Simulation summary

We ran r2SCAN+rVV10 on Hf5PbSe8 (C2/m) (+2% biaxial strain in the (100) plane, other dimensions held) and found that its density of states within about 0.4 eV of the Fermi level is 0.461 states/eV per atom, its energy relative to the unstrained cell is 8.720 meV/atom and its mean in-plane stress, positive in tension is 2.851 GPa.

When cubic NbIrCu$_{4}$ (F-43m) is calculated with MS1, the density of states within about 0.2 eV of the Fermi level is 0.213 states/eV per atom.